DFT results

MgNi gate electrode on a-HfO₂ / r²SCAN with HSE06 band edges (remark: a learned potential made the glass; doubtful) / p-type barrier height 4.45 eV
Ca₃Au gate electrode on a-Al₂O₃ / r²SCAN with HSE06 band edges (remark: a learned potential made the glass; doubtful) / p-type barrier height 5.11 eV
W₃Co gate electrode on a-SiO₂ / r²SCAN with HSE06 band edges (remark: a learned potential made the glass; doubtful) / p-type barrier height 5.05 eV
GaN with an a-Zn₀.₉Hf₀.₁O₁.₁ overlayer / r²SCAN with hybrid band edges (remark: a learned potential made the glass) / VBO (barrier for holes) 0.689 eV
Bi₂Se₃(0001) with a PtCoO₂(0001) overlayer / r²SCAN+rVV10 with HSE06 band edges (remark: this method failed a lab check: a barrier's change between two metals on one substrate) / p-type barrier height 1.07 eV
amorphous Sc0.8Zn0.2O1.4 on 4H-SiC / r²SCAN with hybrid band edges (remark: a learned potential made the glass) / VBO (barrier for holes) 1.97 eV
Pm-3n Mo3Ge(100) on Fm-3m PbS(100) / r²SCAN+rVV10 with HSE06 band edges (remark: this method failed a lab check: a barrier's change between two metals on one substrate) / p-type barrier height 0.470 eV
GaN with an a-La₀.₇Si₀.₃O₁.₆₅ overlayer / r²SCAN with hybrid band edges (remark: a learned potential made the glass) / VBO (barrier for holes) 0.392 eV
BiCu on amorphous ZrO2 / r²SCAN with HSE06 band edges (remark: a learned potential made the glass; doubtful) / p-type barrier height 3.51 eV
4H-SiC with an a-Si₀.₇Hf₀.₃O₂ overlayer / r²SCAN with hybrid band edges (remark: a learned potential made the glass) / VBO (barrier for holes) 3.17 eV
Ta₃Mo gate electrode on a-Al₂O₃ / r²SCAN with HSE06 band edges (remark: a learned potential made the glass; doubtful) / p-type barrier height 4.53 eV
ML Bi₂Te₃ in contact with Ni(111) / r²SCAN+rVV10 with HSE06 band edges (remark: this method failed a lab check: a barrier's change between two contacts, against spectra) / p-type barrier height 1.32 eV